Calculated properties

According to RPBE, S diffusion along the coincidence interface of Rh(111) with TiN(001) (16:11 coincidence cell, rotation angle 4.3°, TiN strained by 2.4% and -0.8%) (remark: the same calculation in r2SCAN missed its lab check; an idealized interface) has an E(substitutional S) − E(most stable S state there) of 0.00 eV, an energy of the S–vacancy complex on Rh sites above the most stable S configuration there of 0.36 eV and an E(S interstitial or interstitialcy) − E(most stable S state there) of 0.53 eV. At the GGA-PBEsol level, S diffusion along the Σ11 (113)[1-10] symmetric tilt grain boundary in fcc Au (remark: the same calculation in r2SCAN missed its lab check) shows an E(substitutional S) − E(most stable S state there) of 0.00 eV, an energy of the S–vacancy complex on Au sites above the most stable S configuration there of 0.21 eV and an E(S interstitial or interstitialcy) − E(most stable S state there) of 0.71 eV.